| compound | space group | system | functional | lowest zone-centre optic mode frequency (negative when imaginary) [cm^-1] |
|---|---|---|---|---|
| CaZrHf2O7 | C2 | +2% biaxial strain in the (001) plane | PET-MAD-S 1.6 (machine-learned potential) | 53.97 |
| cubic dicalcium silicide | - | - | HISS | 197.8 |